Tl₅Hg₂I₄Br₅ in I4/mcm, No. 140 / r2SCAN+rVV10 / energy of formation: -0.73 eV/atom
TiVO₄ in P2/c, No. 13 / r2SCAN+U / volume: 10.0 Å³/atom
Ta2Be3 in Cmcm / RPBE / adsorption energy of H by RPBE: -0.879 eV
ordered PbHf₀.₇₅Ti₀.₂₅O₃ in Pm, No. 6, (010)-oriented surface / r²SCAN / surface energy: 1.27 J/m2
Ca₃Al₃N₅ in P1̄, No. 2, (100)-oriented surface / r2SCAN+rVV10 / semilocal ionisation energy: 3.89 eV / semilocal electron affinity: 0.73 eV
CaMg7Zn8Si16As32 in I-4 / r2SCANh / computed band gap with spin-orbit coupling: 1.87 eV / density: 4.12 g/cm³ / energy above competing phases: 36 meV/atom
Bi3(TeO6)(BO3) in P63 / r²SCAN / shear modulus: 37 GPa / Young's modulus: 95 GPa
Y2GeS in R-3m / r²SCAN / shear modulus: 48 GPa / Young's modulus: 118 GPa
sodium cerium double molybdate in I4̄, No. 82 / r²SCAN / energy of formation: -2.61 eV/atom
HfGe2 in Cmcm / r²SCAN / net moment: 0.00 μB/atom
Mg₂OsCu₃ in R3̄m, No. 166, (101̄7)-oriented surface / r²SCAN / surface energy: 1.68 J/m2
TlDyS₂ in R3̄m, No. 166, (0001)-oriented surface / r2SCAN+rVV10 (remark: may be polar) / surface energy: 0.94 J/m2
Y₁₃Co₂ in C2/m, No. 12 / r²SCAN / largest atomic moment: 1.36 μB / magnetisation: 0.00 T / size of the spin polarisation at Fermi level: 0.00 %
TaVB₄ in P6/mmm, No. 191 / r2SCAN+rVV10 / bulk modulus: 280 GPa
MnCl2 in P-3m1 / r²SCAN / net moment: 0.00 μB/atom
YMg₂Pd₅ in I4/mmm, No. 139 / r²SCAN / shear modulus: 50 GPa / Young's modulus: 133 GPa
La2YAs2 in P4/mbm / r²SCAN (remark: the magnetic order is undecided) / net moment: 0.12 μB/atom
Ba7Sr8LaO16 in R-3m / r2SCAN0 / volume: 18.6 Å³/atom
thorium orthogermanate in I4₁/a, No. 88 / r²SCAN / density: 7.97 g/cm³ / energy above competing phases: -4 meV/atom / cohesive energy: 6.51 eV/atom; vs experiment: density 8.05 g/cm³ (scheelite (α), X-ray density)
Hf2PdAl3 in P63/mmc / r²SCAN (remark: the magnetic order is undecided) / largest atomic moment: 0.37 μB / magnetisation: 0.15 T / size of the spin polarisation at Fermi level: 13 % / lead of parallel spins over the best other order: 3 meV per magnetic atom
Mn₄C in Pm3̄m, No. 221 / r²SCAN / shear modulus: 94 GPa / Young's modulus: 216 GPa
Ti₄ZnBi₂ in I4/mcm, No. 140, (110)-oriented surface / r²SCAN / adsorption energy of whole H2 in r2SCAN: -0.16 eV
Gd2OSe2 in Pnma / r²SCAN / density: 7.14 g/cm³ / energy above competing phases: 0 meV/atom / cohesive energy: 5.93 eV/atom
Ca₂CuZn₂P₃ in P6₃/mmc, No. 194 / HSE / net moment: 0.00 μB/atom
TaRhSi in Pnma, No. 62, (112)-oriented surface / r2SCAN+rVV10 / surface energy: 2.80 J/m2
HfTaC2 in I41/amd / r²SCAN / volume: 11.7 Å³/atom
ZnGaPS in Pmm2, No. 25 / r2SCAN+rVV10 / bulk modulus: 82 GPa
Sc2SnTe in Cmcm / HSE / computed band gap: 0.00 eV
Ca3AlAs3 in Pnma, elements: Al and Ca / r2SCANh / energy of the cheapest swap of Al and Ca: 1.99 eV
ordered Hf₀.₇₅Ti₀.₂₅C in Pm3̄m, No. 221 / r²SCAN / volume: 12.0 Å³/atom
Mg₂CdO₃ in P3̄m1, No. 164, neutral O monovacancy / r²SCAN / change of the net moment by a vacancy: 0.00 μB
Zr₃AsO in Cmcm, No. 63 / r²SCAN / net moment: 0.00 μB/atom